| crystal | space group | system | theory | remark | result |
|---|---|---|---|---|---|
| Al5N3As2 | #5 | - | HSE06 | - | ΔEf -0.91 eV per atom |
| AgRh3Pt5 | #42 | - | r2SCAN | - | lattice constant a 3.922 Å; lattice parameter b 11.75 Å; c-axis lattice parameter 11.68 Å; density 17.18 g/cm3; average nearest-neighbor distance 2.724 Å; average bond length from Pt to its 12 closest atoms 2.768 Å |
| Y2InP | R-3m | neutral Y-on-In antisite, 28-atom cell | PBEsol | - | density of states within about 0.4 eV of the Fermi energy 0.635 states/eV per atom |
| A15 Cr3Ge | - | substitutional nickel on the germanium site, site fraction 1/8 | r2SCAN | - | energy of substitution 0.76 eV |
| Ba6NiAu | #163 | - | MACE-MPA-0 (machine-learned potential) | - | bulk modulus B0 12 GPa |
| TiFe2Al5 | #139 | (100) slab, 3.9 Å thick layer | HSE12s | - | magnetic moment per atom 0.79 μ_B/atom |
| Ti8In2C3N3 | #164 | - | WC | - | density of states within about 0.4 eV of the Fermi energy 0.344 states/eV per atom |
| enargite-type Cu3SbS4 | - | substitutional bismuth on the antimony site, site fraction 1/4 | PBEsol | - | energy of substitution -0.11 eV |
| ordered Mn2Ga0.5Al0.5 | - | (100) thin film, film thickness ca. 8 Å, Miller indices {110} in the underlying tetragonal lattice, Cd substitution at the outermost Al positions | PBEsol | doubtful | average nearest-neighbor distance 2.342 Å; distance between the outermost atomic planes 7.131 Å; distance from a substituent to the closest unsubstituted atom of the slab 2.780 Å |
| Mg2ZnSi | #38 | (010) slab, 11.7 Å thick layer | HISS | doubtful: it includes the strain energy of another functional's geometry | surface formation energy 0.95 J m⁻² |
| Al2SbP | I-42d | - | HSE06 | - | formation energy referenced to the P42/mnm phases of AlP and AlSb 75.62 meV/atom |
| Ti8AlSb2 | #12 | - | PBEsol | - | ΔEf -0.34 eV per atom |
| Sr2MgAg4Ga3 | #115 | neutral magnesium-on-gallium antisite defect (5-fold site), 30 atoms/cell | r2SCAN | - | density of states within about 0.4 eV of the Fermi energy 0.478 states/eV per atom |
| CaMgSbI | R-3m | - | rVV10 | - | elastic constant C13 13.01 GPa; elastic constant C33 33.12 GPa; elastic constant C44 10.61 GPa; VRH Poisson's ratio 0.269 |
| Hf3Zr2C3N2 | P1 | neutral Hf vacancy (site 3 of 3), 30-atom cell | HSE06 | - | density of states within about 0.4 eV of the Fermi energy 0.105 states/eV per atom |
| palladium sulfide | #131 | (101) slab, 15.1 Å thick layer | TASK | - | VBM depth below vacuum 5.51 eV |